Simulation summary

Ti2GeO6 (space group P42/mnm) was studied in r2SCAN+U with the gap of HSE06, with independent particles, where its imaginary part of the film's refractive index at 248 nm equals 1.11 and its film refractive index at 248 nm equals 3.14. Within r2SCAN, with independent particles, Hf4Pd3Se (space group Amm2) is found to have an imaginary part of the film's refractive index at 248 nm of 2.27 and a film refractive index at 248 nm of 2.23. Au5Sn6 (space group C2/m) was studied in r2SCAN, with independent particles, where its imaginary part of the film's refractive index at 248 nm equals 2.00 and its film refractive index at 248 nm equals 0.84. BaHfS3 (space group P63/mmc) was studied in r2SCAN with the gap of HSE06, with independent particles, where its imaginary part of the film's refractive index at 248 nm equals 1.29 and its film refractive index at 248 nm equals 2.48. LiCuO2 (space group C2/m) was studied in r2SCAN+U with the gap of HSE06, with independent particles, where its imaginary part of the film's refractive index at 248 nm equals 1.87 and its film refractive index at 248 nm equals 1.88. AuGeP (space group R3m) was studied in r2SCAN with the gap of HSE06, with independent particles, where its imaginary part of the film's refractive index at 248 nm equals 2.75 and its film refractive index at 248 nm equals 2.62. Ba2PbInTi2Nb2O12 (space group P-4m2) was studied in r2SCAN, with independent particles, where its imaginary part of the film's refractive index at 248 nm equals 1.67 and its film refractive index at 248 nm equals 2.72. Within r2SCAN, with independent particles, Re3Ru2OsB9 (space group P3m1) is found to have an imaginary part of the film's refractive index at 248 nm of 2.32 and a film refractive index at 248 nm of 3.05. Ta2Nb2C3S2 (space group R-3m) was studied in r2SCAN+D4, with independent particles, where its imaginary part of the film's refractive index at 248 nm equals 1.93 and its film refractive index at 248 nm equals 2.80. Zn3TiVN5 (space group P21) was studied in r2SCAN with the gap of HSE06, with independent particles, where its imaginary part of the film's refractive index at 248 nm equals 1.43 and its film refractive index at 248 nm equals 3.07. InTaS2 (space group P-6m2) was studied in r2SCAN, with independent particles, where its imaginary part of the film's refractive index at 248 nm equals 1.47 and its film refractive index at 248 nm equals 2.76. Li2CuIn2AlTe6 (space group I-42d) was studied in r2SCAN with the gap of HSE06, with independent particles, where its imaginary part of the film's refractive index at 248 nm equals 1.67 and its film refractive index at 248 nm equals 2.77.